First-principles data

r²SCAN gives Na3CrNp2N6 (C2/m) a net moment of 0.42 μB per atom.

r²SCAN predicts that LiAm2RuO6 (P21/c) has a net moment of 0.90 μB per atom.

r²SCAN predicts that BaFeAm2S5 (I4/mcm) has a net moment of 0.89 μB per atom.

r2SCAN+U+rVV10 gives Na2SrMnI6 (R3) a net moment of 0.00 μB per atom.